| Crystal | Space group | Method | Magnetic moment per atom [Bohr magnetons per atom] |
|---|---|---|---|
| Au$_{5}$Mo | No. 189 | DFT-r2SCAN | 0.2 |